Simulation summary

Task: estimate the PBEsol result for HfN (hafnium mononitride) [P6_3mc, hexagonal].
Answer: DOS near EF (about ±0.2 eV) 0.675 states/eV per atom and mean Fermi velocity ⟨vF⟩ 4.238 10⁵ m/s

Q: What does r2SCAN give for Mo2WZrN4 [P2/m, monoclinic] (P = 4.5 GPa)?
A: The DOS near EF (about ±0.2 eV) is 0.441 states/eV per atom.

Task: estimate the PBE result for ZnMn [Pm-3m, cubic].
Answer: DOS near EF (about ±0.2 eV) 0.519 states/eV per atom, mean Fermi velocity ⟨vF⟩ 3.108 10⁵ m/s, spin polarization near EF -29.10 % and maximum spin magnetic moment on a single atom 2.809 Bohr magnetons
Measurements on Mn0.50Zn0.50 (alloy, β1, CsCl type, Pm-3m) find an ordered moment of 3.4 μB (for Mn, canted, total Mn moment, neutron diffraction).

Q: What does PBEsol give for Fe2WB4 [Immm, orthorhombic]?
A: The DOS near EF (about ±0.2 eV) is 0.496 states/eV per atom, the spin polarization near EF is -53.34 % and the maximum spin magnetic moment on a single atom is 0.656 Bohr magnetons.